Crystal & System & Functional & Result \\
\hline
exchange reaction IrCl3(g) + SiH2Cl2(g) → IrHCl2(g) + SiHCl3(g) & - & ωB97X-D3(BJ) & length of the reacting Ir–Cl bond in the first reactant 2.18 Å; Mayer bond order of the first reactant's reacting iridium–chlorine bond 1.14; Hirshfeld stockholder charge of the first reactant's iridium atom 0.28 e; length of the silicon–hydrogen bond that reacts in the second reactant 1.47 Å; Mayer bond order of the second reactant's reacting silicon–hydrogen bond 0.94; Hirshfeld (stockholder) charge of silicon in the second reactant 0.35 e \\
formation of Ir(SiClF$_2$)(CO)$_3$ from IrCl(CO)$_3$ and SiF$_2$ via gas-phase insertion & - & ωB97X-D3(BJ) & length of the reacting Ir–Cl bond in the first reactant 2.33 Å; Mayer bond order of the first reactant's reacting iridium–chlorine bond 0.75; Hirshfeld stockholder charge of the first reactant's iridium atom 0.00 e \\
exchange reaction IrCl3(g) + AlI3(g) → IrCl2I(g) + AlClI2(g) & - & ωB97X-D3(BJ) & length of the reacting Ir–Cl bond in the first reactant 2.18 Å; Mayer bond order of the first reactant's reacting iridium–chlorine bond 1.14; Hirshfeld stockholder charge of the first reactant's iridium atom 0.28 e; length of the aluminum–iodine bond that reacts in the second reactant 2.43 Å; Mayer bond order of the second reactant's reacting aluminum–iodine bond 1.29; Hirshfeld (stockholder) charge of aluminum in the second reactant 0.35 e \\
protonolysis reaction IrH(PF3)4(g) + HCl(g) → IrCl(PF3)4(g) + H2(g) & - & ωB97X-D3(BJ) & r(Ir–Cl) for the bond formed in the first product 2.40 Å; MBO(Ir–Cl) for the new bond in the first product 0.65; Hirshfeld stockholder charge on the first product's iridium atom -0.18 e; length of the new H-H bond in the second product 0.76 Å; Mayer bond order between the two newly bonded H atoms of the second product 1.00 \\
activated complex through which IrCl(CO)$_3$ and SiH(CH$_3$)$_3$ exchange ligands in the gas phase to form IrH(CO)$_3$ and SiCl(CH$_3$)$_3$ & S = 0 pathway, step 2 of 2 & ωB97X-D3(BJ) & Ir-Cl bond length (bond that breaks during the reaction) 2.44 Å; iridium-chlorine bond order from Mayer analysis for the bond that the reaction breaks 0.41; Si-H bond length (bond that breaks during the reaction) 3.03 Å; silicon-hydrogen bond order from Mayer analysis for the bond that the reaction breaks 0.00; Ir–H distance (bond formed in the reaction) 1.62 Å; Ir-H MBO (bond formed on reaction) 0.80 \\